DFT results

1. rhombohedral InAl3(BO3)4 (R32), temp. 300 K: r2SCAN meta-GGA median free path of the heat carriers 29 nm, v_median of heat-carrying phonons 4.2 km/s, median lifetime of heat-carrying phonons 7.3 ps
2. orthorhombic NaBC4O8 (Cmcm), temp. 300 K: r2SCAN meta-GGA median free path of the heat carriers 8.1 nm, v_median of heat-carrying phonons 2.4 km/s, median lifetime of heat-carrying phonons 3.0 ps